Calculated properties

Crystal  Space group  System  Theory  Mean distance to the closest neighbouring atom [Å]  Mean bond length between the Cd site and its 6 nearest neighbours [Å]
CdPb4S4Se  R3m  on the lattice of MgPb4S4Se  HSE06  2.901  2.815